DFT results

At the SevenNet-0 (machine-learned potential) level, Fe substituting for Cu in TaCo₄Cu (F-43m) (1 in 4) shows a substitution energy E_sub of -0.24 eV.
According to HSE06 hybrid DFT, P substituting for O in cubic perovskite strontium ferrate(IV) (Pm-3m) (1 in 24) (remark: doubtful: it includes the strain energy of another functional's geometry) has a substitution energy E_sub of -1.43 eV.
According to r2SCAN meta-GGA, H substituting for O in rhombohedral perovskite potassium niobate (1 in 21) has a substitution energy E_sub of 4.17 eV.
At the GGA-PBEsol level, Se substituting for As (site 6 of 6) in Ga8PAs6Sb (Pm) (1 in 12) (remark: doubtful) shows a substitution energy E_sub of 0.13 eV.